Computed values

* Sr$_2$RuIrSi$_2$ (P$\bar{4}$m2, tetragonal): r2SCAN meta-GGA mean Bader charge (Sr) 1.25 e, mean Bader charge (Ru) -0.92 e, mean Bader charge (Ir) -1.78 e, mean Bader charge (Si) 0.10 e
* C$_{18}$H$_{12}$N$_6$ (P$\bar{1}$, triclinic): r2SCAN+rVV10 mean Bader charge (C) 0.37 e, mean Bader charge (H) 0.08 e, mean Bader charge (N) -1.27 e
* LaTcRhSi$_2$ (I$\bar{4}$m2, tetragonal): r2SCAN meta-GGA mean Bader charge (La) 1.58 e, mean Bader charge (Tc) -0.65 e, mean Bader charge (Rh) -1.08 e, mean Bader charge (Si) 0.07 e
* HfCoPd$_2$ (P4/mmm, tetragonal): r2SCAN meta-GGA mean Bader charge (Hf) 1.73 e, mean Bader charge (Co) -0.18 e, mean Bader charge (Pd) -0.78 e
* Rb$_2$NaPaS$_4$ (P2/m, monoclinic): r2SCAN+rVV10 mean Bader charge (Rb) 0.80 e, mean Bader charge (Na) 0.86 e, mean Bader charge (Pa) 2.35 e, mean Bader charge (S) -1.20 e
* BaCa2ZnF8 (P-1): r2SCAN meta-GGA mean Bader charge (Ba) 1.71 e, mean Bader charge (Ca) 1.69 e, mean Bader charge (Zn) 1.51 e, mean Bader charge (F) -0.83 e
* AgSn$_2$SeS$_3$ (R$\bar{3}$m, rhombohedral): r2SCAN+rVV10 mean Bader charge (Ag) 0.45 e, mean Bader charge (Sn) 1.44 e, mean Bader charge (Se) -0.72 e, mean Bader charge (S) -0.87 e
* CuPdRh$_2$O$_6$ (Cmmm, orthorhombic): r2SCAN+U mean Bader charge (Cu) 1.20 e, mean Bader charge (Pd) 1.08 e, mean Bader charge (Rh) 1.60 e, mean Bader charge (O) -0.92 e
* Al(SeH)Se (Pma2, orthorhombic): r2SCAN+rVV10 mean Bader charge (Al) 2.22 e, mean Bader charge (H) 0.01 e, mean Bader charge (Se) -1.12 e
* orthorhombic Li$_3$FeF$_6$: r2SCAN+U mean Bader charge (Li) 0.92 e, mean Bader charge (Fe) 2.14 e, mean Bader charge (F) -0.82 e
* BaInNbO$_5$ (C2/c, monoclinic): r2SCAN meta-GGA mean Bader charge (Ba) 1.63 e, mean Bader charge (In) 1.88 e, mean Bader charge (Nb) 2.91 e, mean Bader charge (O) -1.28 e
* EuIr$_4$In$_2$Ge$_4$ (I$\bar{4}$2m, tetragonal): r2SCAN meta-GGA mean Bader charge (Eu) 1.41 e, mean Bader charge (Ir) -1.02 e, mean Bader charge (In) 0.68 e, mean Bader charge (Ge) 0.33 e
* Ge4TeSe3 (Pmn21): r2SCAN+rVV10 mean Bader charge (Ge) 0.62 e, mean Bader charge (Te) -0.41 e, mean Bader charge (Se) -0.69 e
* AuSnGeAs (R3m): r2SCAN+rVV10 mean Bader charge (Au) -0.68 e, mean Bader charge (Sn) 0.69 e, mean Bader charge (Ge) 0.49 e, mean Bader charge (As) -0.50 e
* Ca$_3$PBr$_3$ (I4$_1$32, cubic): r2SCAN+rVV10 mean Bader charge (Ca) 1.49 e, mean Bader charge (P) -2.03 e, mean Bader charge (Br) -0.82 e
* Y$_2$Ru$_5$AlSi$_2$ (P4/mbm, tetragonal): r2SCAN meta-GGA mean Bader charge (Y) 1.66 e, mean Bader charge (Ru) -1.17 e, mean Bader charge (Al) 1.49 e, mean Bader charge (Si) 0.52 e
* LaCeO$_2$Cl$_2$ (P4mm, tetragonal): r2SCAN+U mean Bader charge (La) 2.13 e, mean Bader charge (Ce) 2.12 e, mean Bader charge (O) -1.34 e, mean Bader charge (Cl) -0.79 e
* NiRhPt (Cm, monoclinic): r2SCAN meta-GGA mean Bader charge (Ni) 0.38 e, mean Bader charge (Rh) 0.03 e, mean Bader charge (Pt) -0.42 e
* YGaSn (P3m1, trigonal): r2SCAN meta-GGA mean Bader charge (Y) 1.59 e, mean Bader charge (Ga) -0.70 e, mean Bader charge (Sn) -0.89 e
* Sr$_5$Si$_2$As (I4/mcm, tetragonal): r2SCAN meta-GGA mean Bader charge (Sr) 1.26 e, mean Bader charge (Si) -1.90 e, mean Bader charge (As) -2.16 e
* Ag$_3$SeAt (P2$_1$, monoclinic): r2SCAN+rVV10 mean Bader charge (Ag) 0.26 e, mean Bader charge (Se) -0.54 e, mean Bader charge (At) -0.25 e
* Ba$_3$AgNb$_2$O$_9$ (C2/m, monoclinic): r2SCAN meta-GGA mean Bader charge (Ag) 1.05 e, mean Bader charge (Ba) 1.61 e, mean Bader charge (Nb) 2.80 e, mean Bader charge (O) -1.28 e
* K$_2$WO$_2$(P$_2$O$_7$) (C2/c, monoclinic): r2SCAN meta-GGA mean Bader charge (K) 0.90 e, mean Bader charge (W) 3.09 e, mean Bader charge (P) 3.87 e, mean Bader charge (O) -1.40 e
* RhGeSe$_4$ (C2/m, monoclinic): r2SCAN+rVV10 mean Bader charge (Rh) 0.33 e, mean Bader charge (Ge) 0.94 e, mean Bader charge (Se) -0.32 e
* C$_{12}$H$_8$O$_3$ (P$\bar{1}$, triclinic): r2SCAN+rVV10 mean Bader charge (C) 0.24 e, mean Bader charge (H) 0.08 e, mean Bader charge (O) -1.18 e
* Ba$_3$Sb (Pnma, orthorhombic): r2SCAN+rVV10 mean Bader charge (Ba) 0.66 e, mean Bader charge (Sb) -1.98 e
* IrPtGe$_6$S$_2$ (P$\bar{1}$, triclinic): r2SCAN meta-GGA mean Bader charge (Ir) -0.85 e, mean Bader charge (Pt) -0.86 e, mean Bader charge (Ge) 0.59 e, mean Bader charge (S) -0.91 e
* PtCuIn (P4/nmm, tetragonal): r2SCAN meta-GGA mean Bader charge (Pt) -1.04 e, mean Bader charge (Cu) 0.20 e, mean Bader charge (In) 0.85 e
* W$_3$Co$_3$N (Fd$\bar{3}$m, cubic): r2SCAN meta-GGA mean Bader charge (W) 0.77 e, mean Bader charge (Co) -0.21 e, mean Bader charge (N) -1.68 e
* BaZn$_2$Si$_2$O$_7$ (Cmcm, orthorhombic): r2SCAN meta-GGA mean Bader charge (Ba) 1.69 e, mean Bader charge (Zn) 1.36 e, mean Bader charge (Si) 3.31 e, mean Bader charge (O) -1.58 e
* LaZn$_{11}$Al (C2/m, monoclinic): r2SCAN meta-GGA mean Bader charge (La) 1.35 e, mean Bader charge (Zn) -0.20 e, mean Bader charge (Al) 0.82 e
* CH$_2$N$_4$O (P4$_1$2$_1$2, tetragonal): r2SCAN+rVV10 mean Bader charge (C) 1.99 e, mean Bader charge (H) 0.56 e, mean Bader charge (O) -1.28 e, mean Bader charge (N) -0.46 e